t-ZrO2 (101) slab in vacuum (P42/nmc, 5 cation layers), reference cell for hkl: 3.6 × 3.6 × 5.2 Å, adsorbate loading per face: 3 H2O per 45 Å² by r2SCAN+rVV10 (remark: not checked against measurements) => distance between cation planes 1 and 2, counting inward from the surface (average of top and bottom faces) 3.027 angstrom, distance between cation planes 2 and 3, counting inward from the surface (average of top and bottom faces) 2.979 angstrom
gaseous IrHF2, name: difluorohydridoiridium by ωB97M-V without VV10//ωB97X-D3(BJ) => μ_tot 0.34 D
SiO2/GaN stack with interfaces on the polar GaN faces, Si atom (bonded to 3 O at 1.62 to 1.65 Å; 1.4 Å from the defect's centre; 4.0 Å into the amorphous SiO2 from the interface at the Ga face (0001) of GaN) at an O vacancy (charge 0; 3.6 Å into the amorphous SiO2 from the interface at the Ga face (0001) of GaN) in a stack by HSE06 ΔSCF (remark: atoms' shifts narrowly missed their lab check; one small model of the interface; the frozen core made Si's shifts 12% too large in test molecules) => change in the same atom's Si 2p binding energy on introducing the defect -0.90 eV
thermal ALD of Mo3Si on Si-terminated Mo3Si(110) from MoCl5, then Si2Cl6, then H2, doses: 10 Pa for 2 s then 100 Pa for 10 s then 100 Pa for 10 s, with 5 s purges by a mean-field microkinetic model on r2SCAN+rVV10//rev-vdW-DF2 (worse than guessing on published processes) (remark: this model missed its lab check; some by-products' volatility is assumed; no growth of Mo3Si; that may be false, as this functional puts deposition too far uphill; the amount may depend on the film's assumed reach) => net growth per cycle (GPC) of Mo at 200 °C 0.00 atoms/nm², net growth per cycle (GPC) of Si at 200 °C 0.00 atoms/nm², net growth per cycle (GPC) of Mo at 300 °C 0.022 atoms/nm², net growth per cycle (GPC) of Si at 300 °C 0.044 atoms/nm², net growth per cycle (GPC) of Mo at 400 °C 0.064 atoms/nm², net growth per cycle (GPC) of Si at 400 °C 0.13 atoms/nm²
gallium arsenide, N_i, charge state -1, free-carrier scattering neglected by r2SCAN + T-matrix and Boltzmann transport (remark: this method missed its lab check on dopants that give free carriers; the defect's scattering is probably a little low; rough, as an atom is too loosely held to be harmonic) => defect concentration giving Δκ_L/κ_L,0 = −10% at room temperature 3e+18 per cm³, defect concentration giving Δκ_L/κ_L,0 = −50% at room temperature 6.4e+19 per cm³
amorphous SiO2 surface at a coverage of 4.1 OH per nm², C atom (in C2H5; bonded to 2 H and C, and to Si of the surface) of reacted AlEt3 (split into C4H10Al (on O) and C2H5 (on Si)), adsorbed at an areal density of 0.69/nm² by HSE06 ΔSCF on r2SCAN+rVV10 geometries (remark: its lab check passed, but had no case like this; one small patch, and a learned potential made the glass; the surface is metastable, as it has a lower form; other products may be lower) => E_B(C 1s) (adsorbate-free surface E_vac = 0, calibrated to one experimental line) 290.05 eV
titanium nitride (Fm-3m), uniaxial tension along [100] superimposed on a constant hydrostatic pressure of 8 GPa, other stress components relaxed, stress and strain relative to the hydrostatic state by DFT (PBEsol) => true axial stress σ_t under 1% tensile strain 6.57 GPa, true axial stress σ_t under 2.5% tensile strain 15.0 GPa, true axial stress σ_t under 5% tensile strain 25.9 GPa, true axial stress σ_t under 7.5% tensile strain 33.8 GPa
Si substituting for Ni at the coincidence interface of Pnma NiSi(010) with two sheets of graphene, Γ_antisite = 1/(1.13 nm²), surface cells 4:21, twist θ = 12.6°, graphene strain ε = 2.4% and 1% by rev-vdW-DF2 (remark: not checked against measurements; an idealized interface, with no sites tried inside the graphene) => energy change on moving the solute from a substitutional site in bulk NiSi to the most stable segregation site -2.27 eV
rutile TiO2 with 1 Lu for Ti and 1 F for O in 8 formula units, lowest arrangement found, stress-free, space group Imm2, the ideal rutile cell's axes a ≤ b, single domain at 0 K and fixed strain by DFT-LDA (remark: the same calculation in r2SCAN+rVV10 missed its lab check; undoped rutile TiO2 comes out much too soft) => relative permittivity ε_r in the b direction from the D–E chord between ±1 MV/cm 90.0, induced polarisation along the b axis at 1 MV/cm, in the stiffer sense 7.65 μC/cm², b-axis energy storage density (ESD) at 1 MV/cm in the stiffer sense 3.80 J/cm³, field-induced polarization at 1 MV/cm along b in the softer sense 8.11 μC/cm², b-axis energy storage density (ESD) at 1 MV/cm in the softer sense 4.14 J/cm³
a-In–Ga–Zn–O with cation ratio In:Ga:Zn = 5:1:3, O atom (bonded to 3 In; 2.00 Å from the defect) at interstitial H (charge +1; as a hydroxyl; nearest metals In at 2.6 Å, Zn at 2.6 Å, In at 2.6 Å, In at 2.6 Å and In at 2.7 Å) by LAK on r2SCAN geometries (remark: such values missed their lab check; a learned potential made the glass) => ¹⁷O quadrupolar coupling constant C_Q 3.34 MHz
Rh2BaB2 (I4/mmm), structure optimized with r2SCAN by r2SCAN + Boltzmann transport with a constant relaxation time (remark: this method missed its lab check on Hall coefficients for a constant mean free path; the mean Hall coefficient's sign depends on the scattering that is assumed) => ordinary R_H at 295 K (H ∥ a, low-field limit, negative if electron-like) -8.88 ×10⁻¹⁰ m³/C, low-field ordinary R_H (295 K, H ∥ c) 15.0 ×10⁻¹⁰ m³/C, ordinary Hall coefficient R_0 in the weak-field limit at 295 K, averaged over directions (negative for electron-like carriers) -0.913 ×10⁻¹⁰ m³/C
bare TiN(100) versus amorphous SiO2 with 4.1 OH per nm², initial uptake of bis(cyclopentadienyl)ruthenium after the inhibitor aniline (100 Pa; a full layer wherever it stays), precursor at 10 Pa by transition-state theory on rev-vdW-DF2//r2SCAN+rVV10 (no better than guessing on published processes) (remark: this method missed its lab check on sticking probabilities; first steps on ideal surfaces, not a film's selectivity; one patch of a glass that a learned potential made; the slab has a lower form; this approach missed its lab check on selectivity; uptake on TiN(100) may be too low) => log10 of the uptake rate ratio, TiN(100) versus SiO2, 150 °C -25.5, log10 of the uptake rate ratio, TiN(100) versus SiO2, 250 °C -21.4, log10 of the uptake rate ratio, TiN(100) versus SiO2, 350 °C -18.6
gas-phase dissociative ionization e⁻ + SeCl(NMe2) → Se(NMe2) + Cl⁺ + 2 e⁻ by CCSD(T)//ωB97X-D3(BJ) (remark: not checked against measurements) => minimum energy thermochemically required for the reaction at 0 K 15.45 eV
amorphous HfO2 with 6.7 OH per nm², full inhibitor layer of HCOOH (bound by HCOOH + OH* → CHO2* + H2O), 1.19 nm² cell, 6.7 molecules per nm² by r2SCAN+rVV10 (remark: one patch of a glass that a learned potential made) => mean O-Hf bond length to the surface 2.27 angstrom, mean C-Hf bond length to the surface 2.68 angstrom, average Bader partial charge of the largest surface-bound fragment of a molecule -0.75 e, shift in the slab cell's dipole moment on inhibitor coverage, relative to the uninhibited surface (positive end towards vacuum counted as positive) -0.06 e Å
AlN(0001), with NH2 on three in four of the top Al atoms and NH3 on the rest, surface N atom (bonded to 2 H and Al, and to Zr of the adsorbate; accepting an H bond from N, donating an H bond to Cl, donating an H bond to N; level with the adsorbate-free surface's top heavy atom; one of 3 alike) beside intact adsorbed ZrCl4, coverage 1.00 per nm² by r2SCAN ΔSCF on r2SCAN+rVV10 geometries (remark: its lab check passed, but had no case like this; the slab has an unscreened polarization field) => final-state relaxation term in BE(N 1s) − BE(substrate N 1s) 0.67 eV
amorphous In-Ga-Zn oxide (In:Ga:Zn = 1:1:2), In atom (bonded to 5 O; 2.76 Å from the defect) at interstitial H (charge +1; as a hydroxyl; nearest metals Zn at 2.2 Å, Zn at 2.5 Å, In at 2.6 Å, In at 2.8 Å and In at 2.8 Å) by r2SCAN meta-GGA (remark: not checked against measurements; a learned potential made the glass; without the cell's charged background, about 0.2 eV higher per unit of positive charge; with the core hole its sign may differ) => In 1s BE shift (initial state only) vs. mean In BE of the defect-free film 0.16 eV, initial-state In 1s core-level binding energy shift relative to the same atom in the defect-free structure 0.40 eV